[LDA] Co2RhNi3Zn6 (Immm, No. 71) (remark: doubtful: it includes the strain energy of another functional's geometry): RhNiZn2–CoNiZn2 mixing energy (Fm-3m endmembers as reference) = 4.544 meV per atom